First-principles data

Sc2ZrPt (Cmcm); DFT (r2SCAN); density of states at the Fermi level with spin-orbit coupling 1.17 per eV per atom; cohesive energy with SOC 5.36 eV/atom
In₂Ca₃As₄ (C2/c); r²SCAN+rVV10; In–As nearest-neighbor distance 2.61 Å; Ca–As nearest-neighbor distance 2.89 Å